| Compound | Symmetry | Case | Theory | Remark | Result |
|---|---|---|---|---|---|
| amorphous phase of In-Ga-Zn-O with 1:2:1 cation stoichiometry | - | O vacancy (charge +1; the missing O was bonded to 3 Ga; nearest metals Ga at 1.8 Å, Ga at 1.8 Å, Ga at 2.4 Å, Ga at 3.3 Å and Zn at 3.4 Å) | HSE06 on r²SCAN geometries | not checked against measurements; a learned potential made the glass; this form is never the stable one in HSE06 | standard deviation of the complete electron paramagnetic resonance line shape from hyperfine coupling to indium, gallium and hydrogen nuclei 52.6 mT; second-moment width √M_2 of the full In, Ga and H ESR hyperfine envelope omitting the nucleus with the largest share of M_2 19.9 mT; spin-density participation ratio normalised to a cell of about 170 atoms 0.041 |
| B1-phase Al0.75Sc0.25N with Ca occupying 4.17% and Zr occupying 4.17% of cation sites | - | stress-free, one quasi-random Al32Sc12Zr2Ca2N48 cell | r²SCAN+rVV10 | - | effective coordination number of Al 5.8; d_mean(Al), bond length 2.072 Å; effective coordination number of Sc 5.9; d_mean(Sc), bond length 2.171 Å; effective coordination number of Ca 5.9; d_mean(Ca), bond length 2.277 Å |
| amorphous phase of In-Ga-Zn-O with 5:1:6 cation stoichiometry | - | In atom (neighbours O at 2.13, 2.15, 2.16, 2.23, 2.30 and 2.35 Å; nearest metal Zn at 3.01 Å; 4.98 Å from the defect) at an O vacancy (charge +1; the missing O was bonded to 2 In and 2 Zn; nearest metals In at 1.7 Å, In at 2.1 Å, Zn at 2.4 Å, Zn at 2.7 Å and Zn at 2.9 Å) | HSE06 on r²SCAN geometries | not checked against measurements; a learned potential made the glass; it may ionize in a larger cell; this method's Ga and In couplings were 30 to 70% too small in two measured radicals; the isotropic part lacks core polarization; this form is never the stable one in HSE06 | ¹¹⁵In hyperfine tensor average (A_xx + A_yy + A_zz)/3 63.5 MHz; ¹¹⁵In hyperfine coupling tensor principal component (smallest in magnitude) 61.4 MHz; ¹¹⁵In hyperfine interaction along the principal axis of second-strongest coupling 61.5 MHz; largest-magnitude eigenvalue of the In-115 hyperfine matrix 67.6 MHz |
| dissociative electron capture by gaseous IrF2(OH) to form the IrF2⁻ anion and neutral OH | - | - | r²SCAN-D4//ωB97X-D3(BJ) | not checked against measurements | thermodynamic threshold energy at 0 K 0.27 eV |
| SiCl(SH)⁺ → Cl⁺ + Si(SH) in the gas phase | - | - | ωB97M-V//ωB97X-D3(BJ) | not checked against measurements | reaction energy for dissociation at 0 K 8.32 eV |
| alpha-alumina | R-3c, rhombohedral | pair made of a C dopant on an Al site and a missing Al atom (C_Al–V_Al), charge -3, C3 symmetry, local vibrational mode: the highest of 2, 2-fold degenerate | r²SCAN | its lab check passed, but had no case like this | ω_harm 1133 1/cm; harmonic frequency from the reduced set of displacements used to compare functionals 1135 1/cm; harmonic frequency with ¹³C substituted for ¹²C at the defect C atom 1102 1/cm |
| beta-Si3N4(0001) initially bearing 6.0 × 10¹⁴ F/cm² and 6.0 × 10¹⁴ NH/cm², with one N replaced by 3 F at each of 2.7 × 10¹⁴ sites/cm² | - | reaction N(surface) + 3/2 F2(g) → 3 F(surface) + 1/2 N2(g), 1.50 nm² cell | HSE06//r²SCAN+rVV10 | not checked against measurements; a rebuilt layer, which a real surface needn't reach; this coverage is unstable against its neighbours, or a lower structure was missed | avg. reaction energy, zero to current coverage -9.56 eV |
| solid Zr(C5Me5)(iPr-famd)Cl2 | - | molecular crystal, space group P212121, 4 formula units per primitive cell, an ordered model of a disordered crystal | r²SCAN+rVV10//rev-vdW-DF2 | the same calculation in rev-vdW-DF2 missed its lab check on differences between like compounds | sublimation energy at 0 K without ZPE 137.6 kJ mol⁻¹; subl. enthalpy (298 K, ΔE_static − 2RT approximation) 132.6 kJ mol⁻¹ |